Calculated properties

When Si on Al's site next to a vacancy of O in α-Al2O3 (space group R-3c) (charge -2, spin 1/2, about C1 symmetry, nucleus: Al with 5 O at 1.88 to 2.06 Å, 2.29 Å from the atom with the most spin) is calculated with DD-PBE0 on HSE06 geometries (remark: the isotropic part lacks core polarization), the a<sub>iso</sub>(²⁷Al) is 21.5 MHz and the ²⁷Al anisotropic hyperfine constant b (A∥ = a + 2b) is 3.70 MHz.
We ran DD-PBE0 on HSE06 geometries on the N<sub>i</sub>–H<sub>i</sub> complex in wurtzite aluminum nitride (charge +1, spin 1/2, about C1 symmetry, nucleus: Al with 4 N at 1.84 to 1.93 Å, 2.73 Å from the atom with the most spin) (remark: the isotropic part lacks core polarization) and found that its a<sub>iso</sub>(²⁷Al) is 34.8 MHz and its ²⁷Al anisotropic hyperfine constant b (A∥ = a + 2b) is 5.85 MHz.